Simulation summary

BaNiUS3 [Cmcm] was studied in r2SCAN, where its magnetic moment equals 0.33 μB per atom.

TiCoAs [Pnma] was studied in r2SCAN, where its Vzz(Ti) equals -2.42 ×10²¹ V/m², its (Vxx − Vyy)/Vzz at the Ti site equals 0.12, its unsigned quadrupole coupling constant (QCC) of Ti equals 14.4 MHz, its position of the highest-frequency peak in the titanium NQR spectrum equals 3.09 MHz, its Vzz(Co) equals 1.24 ×10²¹ V/m² and its (Vxx − Vyy)/Vzz at the Co site equals 0.39.

Within HSE06, Ca3BCNBr2 [Pnma] is found to have a calculated band gap of 3.15 eV.

Within r2SCAN, TiCoSi [P-62m] is found to have a d ln M/d ln V of 4.02 and a bulk modulus under hydrostatic loading of 181 GPa.

La3Ag3Ga8 [Immm] was studied in r2SCAN, where its K0 equals 77 GPa.

Within r2SCAN, La3CuO [Cmcm] is found to have a minimum lanthanum–oxygen bond distance d_min of 2.60 angstrom and a minimum lanthanum–copper bond distance d_min of 3.05 angstrom.

Within r2SCAN, Gd2AgSi3 [Imm2] is found to have a Vzz(Ag) of 8.04 ×10²¹ V/m² and a (Vxx − Vyy)/Vzz at the Ag site of 0.31.

Within r2SCAN, AgGa3(BO3)4 [R32] is found to have a μ_Ag of 0.52 μB.

Within r2SCAN, Mn2Pd4Pt3 [C2/m] is found to have a V/N of 15.0 A^3/atom.

Within r2SCAN, Hf4FeNiP2 [Pm] is found to have a minimum nickel–phosphorus bond distance d_min of 2.28 angstrom, a minimum iron–phosphorus bond distance d_min of 2.33 angstrom, a minimum hafnium–iron bond distance d_min of 2.65 angstrom and a minimum hafnium–nickel bond distance d_min of 2.66 angstrom.

Within r2SCAN, TiFe2Ir [F-43m] is found to have a modulus of rigidity of 83.2 GPa, a modulus of elasticity in tension of 219 GPa, a lateral contraction ratio ν of 0.32, a D_calc of 10.9 g/cc, a bulk modulus under hydrostatic loading of 200 GPa and a universal elastic anisotropy (AU) of 0.37.

Within r2SCAN, Ca4MgZn5 [P4/mmm] is found to have an average atomic basin volume of calcium from Bader analysis of 15.3 Å³, an average atomic basin volume of magnesium from Bader analysis of 7.9 Å³ and an average atomic basin volume of zinc from Bader analysis of 32.1 Å³.

SrCuVO4(OH) [P2_12_12_1] was studied in r2SCAN+U, where its minimum oxygen–hydrogen bond distance d_min equals 0.98 angstrom, its minimum vanadium–oxygen bond distance d_min equals 1.70 angstrom, its minimum copper–oxygen bond distance d_min equals 1.91 angstrom and its minimum strontium–oxygen bond distance d_min equals 2.51 angstrom.

Within r2SCAN+rVV10, K6CoS4 [P6_3mc] is found to have a largest spin magnetic moment in an atom-centered sphere of 2.40 μB, a mean spin splitting ⟨ΔEs⟩ of the filled bands (topmost 1 eV) of 0.001 eV, a splitting between spin-up and spin-down bands averaged over the bottom 1 eV of empty states of 0.001 eV and an energy by which the best altermagnetic configuration is favored over the best non-altermagnetic one of 0.1 meV per magnetic atom.

Within HSE06, Rb3TiBr6 [P21/c] is found to have a magnitude of the largest Ti magnetic moment within atomic spheres of 0.87 μB.

Within r2SCAN+rVV10, Tl2AgAuTe2 [P-6m2] is found to have an EF-referenced center of mass of the occupied Au 5d partial DOS of -4.25 eV, a number of electrons in occupied 5s states per Te atom of 1.8, an EF-referenced center of mass of the occupied Te 5s partial DOS of -11.61 eV, a number of electrons in occupied 5p states per Te atom of 4.4 and an EF-referenced center of mass of the occupied Te 5p partial DOS of -2.97 eV.

BT2 [C2/m] was studied in r2SCAN, where its me* along b equals 0.55 mₑ, its electron effective mass at 13° from the normal to the bc plane equals 1.2 mₑ and its electron effective mass at 13° from the c axis equals 2.3 mₑ.

Rh4IrZn [Pmmm] was studied in r2SCAN, where its number of electrons in occupied 4d states per Rh atom equals 8.3, its EF-referenced center of mass of the occupied Rh 4d partial DOS equals -2.92 eV, its number of electrons in occupied 5d states per Ir atom equals 7.8, its EF-referenced center of mass of the occupied Ir 5d partial DOS equals -3.61 eV, its number of electrons in occupied 3d states per Zn atom equals 10 and its EF-referenced center of mass of the occupied Zn 3d partial DOS equals -7.25 eV.

Within r2SCAN, Mg2Ni3Sn2 [R3m] is found to have a spectral reflectance R(λ) at 450 nm of 37 %, a spectral reflectance R(λ) at 550 nm of 37 %, a spectral reflectance R(λ) at 633 nm of 49 % and a spectral reflectance R(λ) at 650 nm of 51 %.

Within r2SCAN, VMoPd3 [C2/m] is found to have an average net Bader charge per V atom of 1.12 e, an average net Bader charge per Mo atom of 0.58 e and an average net Bader charge per Pd atom of -0.57 e.

Within r2SCAN + spin-orbit coupling, ordered In0.5Al0.5As [R3m] is found to have a SOC-induced split-off energy of the valence band of 0.32 eV, an energy separation of the spin-split valence bands of 0.00 meV and a magnitude of the conduction-band spin splitting of 0.00 meV.

Sc4PtIn3 [P4/mmm] was studied in r2SCAN, where its d ln M/d ln V equals 0.05 and its bulk modulus under hydrostatic loading equals 80.3 GPa.

Within r2SCAN, ScZrCu2 [Pm] is found to have a V/N of 17.4 A^3/atom.

Within r2SCAN+rVV10, In4Bi [Cmce] is found to have a partial DOS of In 5s states at EF per eV and In atom of 0.12, a partial DOS of In 5p states at EF per eV and In atom of 0.32, a partial DOS of Bi 6s states at EF per eV and Bi atom of 0.079 and a partial DOS of Bi 6p states at EF per eV and Bi atom of 0.34.

LaRhAuGa2 [P4/nmm] was studied in r2SCAN, where its ħω_p equals 4.27 eV, its √⟨v_F²⟩ equals 4.25 ×10⁵ m/s, its ρ0 × λ equals 12.3 ×10⁻¹⁶ Ω m², its lowest Drude plasma frequency equals 3.30 eV, its maximum Drude plasma frequency equals 4.68 eV and its ρλ along the most favorable axis equals 10.1 ×10⁻¹⁶ Ω m².

Within r2SCAN+U, MgTi2VO6 [R3] is found to have a Weiss temperature θW of -10 K.

Ti5Co2 [C2/c] was studied in r2SCAN, where its ε2 at 0.5 eV excluding the intraband (Drude) term equals 58, its ε2 at 0.75 eV excluding the intraband (Drude) term equals 53, its ε2 at 1 eV excluding the intraband (Drude) term equals 43, its ε2 at 1.25 eV excluding the intraband (Drude) term equals 37, its ε2 at 1.5 eV excluding the intraband (Drude) term equals 35 and its ε2 at 2 eV excluding the intraband (Drude) term equals 25.

Ba2NiAuAs2 [P-6m2] was studied in r2SCAN+rVV10, where its interband ε2 averaged over 800–2500 nm equals 12.

Within r2SCAN, Pd5Ag2Bi2 [C2/m] is found to have a ratio of absorption cross-section to particle volume for a small sphere suspended in water at wavelengths of 400 to 700 nm of 18 μm²/μm³ and a ratio of absorption cross-section to particle volume for a small sphere suspended in water at wavelengths of 700 to 1350 nm of 4.8 μm²/μm³.

Pd12Cu6Al [R-3] was studied in r2SCAN, where its number of electrons in occupied 4d states per Pd atom equals 9.4, its EF-referenced center of mass of the occupied Pd 4d partial DOS equals -2.68 eV, its number of electrons in occupied 3d states per Cu atom equals 9.8, its EF-referenced center of mass of the occupied Cu 3d partial DOS equals -2.14 eV, its number of electrons in occupied 3p states per Al atom equals 2.0 and its EF-referenced center of mass of the occupied Al 3p partial DOS equals -3.91 eV.

HfZr3CN3 [Pm-3m] was studied in r2SCAN, where its real part of the dielectric constant at a wavelength of 633 nm equals -9.6 and its imaginary part of the dielectric constant at a wavelength of 633 nm equals 2.8.

Within r2SCAN+rVV10, RbHoSnI6 [P312] is found to have an average electron effective mass of 2.60 mₑ.